Calculated properties

We ran DFT (PBEsol) on rhombohedral As2BaMg2O8 (R-3) (1.5 GPa) (remark: without LO-TO splitting) and found that its highest phonon wavenumber at q = 0 (without LO–TO splitting) is 889 cm-1.
When tetragonal Ba2O6SnZr (P4/mmm) is calculated with MACE-MPA-0 (machine-learned potential) (remark: without LO-TO splitting), the highest phonon wavenumber at q = 0 (without LO–TO splitting) is 662 cm-1.
We ran r2SCAN meta-GGA on TlCaRhI6 (P312) (remark: without LO-TO splitting) and found that its highest phonon wavenumber at q = 0 (without LO–TO splitting) is 194 cm-1.
When orthorhombic Si4TaTi3 (Pmm2) is calculated with PET-OMat-S (machine-learned potential) (remark: without LO-TO splitting), the highest phonon wavenumber at q = 0 (without LO–TO splitting) is 403 cm-1.
When monoclinic I5LiSn2 (C2) (+1% [100] uniaxial strain) is calculated with r2SCAN meta-GGA (remark: without LO-TO splitting), the highest phonon wavenumber at q = 0 (without LO–TO splitting) is 209 cm-1.
We ran r2SCAN meta-GGA on rhombohedral BeCd3Te4 (R3m) (remark: without LO-TO splitting) and found that its highest phonon wavenumber at q = 0 (without LO–TO splitting) is 460 cm-1.
We ran DFT (PBEsol) on tetragonal Ru2TaZr (P4/mmm) (remark: without LO-TO splitting) and found that its highest phonon wavenumber at q = 0 (without LO–TO splitting) is 210 cm-1.
When tetragonal Al4Co3Rh (P4/mmm) is calculated with r2SCAN meta-GGA (remark: without LO-TO splitting), the highest phonon wavenumber at q = 0 (without LO–TO splitting) is 427 cm-1.
When tetragonal AgAlZr6 (P4/mmm) is calculated with PET-OMat-S (machine-learned potential) (remark: without LO-TO splitting), the highest phonon wavenumber at q = 0 (without LO–TO splitting) is 250 cm-1.
When La2CoSn (R3m) (-0.8% biaxial strain in the (11-20) plane) is calculated with DFT (PBEsol) (remark: without LO-TO splitting), the highest phonon wavenumber at q = 0 (without LO–TO splitting) is 194 cm-1.
We ran PET-OMat-S (machine-learned potential) on L12 Ni3Pt (Pm-3m) ((110)-plane biaxial strain: -2%) (remark: without LO-TO splitting) and found that its highest phonon wavenumber at q = 0 (without LO–TO splitting) is 275 cm-1.
When TiSi (P63/mmc) is calculated with r2SCAN meta-GGA (remark: without LO-TO splitting), the highest phonon wavenumber at q = 0 (without LO–TO splitting) is 439 cm-1.
When Na3TeF (Pm-3m) (+3.6% uniaxial strain along [111], other dimensions held) is calculated with r2SCAN+D4 (remark: without LO-TO splitting), the highest phonon wavenumber at q = 0 (without LO–TO splitting) is 225 cm-1.
When trigonal Mo2N4NbRu (P3m1) is calculated with PET-MAD-S 1.6 (machine-learned potential) (remark: without LO-TO splitting), the highest phonon wavenumber at q = 0 (without LO–TO splitting) is 603 cm-1.
We ran DFT (PBEsol) on rhombohedral ordered Zn0.6Hg0.4Te (R3m) (keeping the Cd3Hg2Te5 lattice) (remark: without LO-TO splitting) and found that its highest phonon wavenumber at q = 0 (without LO–TO splitting) is 162 cm-1.
We ran PET-OMat-S (machine-learned potential) on tetragonal AgSn3Sr (I4mm) (remark: without LO-TO splitting) and found that its highest phonon wavenumber at q = 0 (without LO–TO splitting) is 164 cm-1.
When cubic AgPdTi2 (Fm-3m) is calculated with DFT (PBEsol) (remark: without LO-TO splitting), the highest phonon wavenumber at q = 0 (without LO–TO splitting) is 206 cm-1.
We ran vdW-DF3-opt1 on GeF4 (I-43m) (at 2 GPa) (remark: without LO-TO splitting) and found that its highest phonon wavenumber at q = 0 (without LO–TO splitting) is 728 cm-1.
When orthorhombic MgO3V (Cmcm) is calculated with DFT (PBEsol) (remark: without LO-TO splitting), the highest phonon wavenumber at q = 0 (without LO–TO splitting) is 980 cm-1.
When Ba3P2O2S6 (P-3m1) is calculated with MACE-MPA-0+D3(BJ) (machine-learned potential) (remark: without LO-TO splitting), the highest phonon wavenumber at q = 0 (without LO–TO splitting) is 1024 cm-1.
We ran r2SCAN meta-GGA on Hf3VP4 (P3m1) (on the lattice of Hf3TiP4) (remark: without LO-TO splitting) and found that its highest phonon wavenumber at q = 0 (without LO–TO splitting) is 375 cm-1.
When trigonal Br2ClK3 (P-3m1) (2 GPa) is calculated with r2SCAN+D4 (remark: without LO-TO splitting), the highest phonon wavenumber at q = 0 (without LO–TO splitting) is 192 cm-1.
When rhombohedral NaPSe2 (R-3m) is calculated with DFT-LDA (remark: without LO-TO splitting), the highest phonon wavenumber at q = 0 (without LO–TO splitting) is 326 cm-1.
We ran HSE06 hybrid DFT on tetragonal Ag2LiS4Sb (I-4) (-0.5% [110] uniaxial strain) (remark: without LO-TO splitting) and found that its highest phonon wavenumber at q = 0 (without LO–TO splitting) is 368 cm-1.